DFT results

MoVS3Te (Pm, no. 6), 2D sheet, layer count 2 by r²SCAN → magnetic moment 0.1 Bohr magnetons per atom
2H-SnS2 by LDA → calculated bandgap energy 1.0 eV; vs lab value: band gap 2.1 eV (n-type)
GeO2 (I4_1/amd, no. 141), oxygen-site nitrogen (NO), 1/20 substitution by PBE0@PBE → calculated largest E_g near the Fermi energy 3.941 eV, calculated ε(lowest unoccupied) − ε(highest occupied) 3.941 eV, M_tot per cell 1 Bohr magnetons, largest on-site spin moment 0.302 Bohr magnetons; vs lab value: undoped GeO2 (rutile, P42/mnm): band gap 4.68 eV
MoTe2, tellurium-site antimony (SbTe) in a sheet, 1/24 substitution by MACE-MPA-0 (machine-learned potential) → ΔE_sub 0.9 eV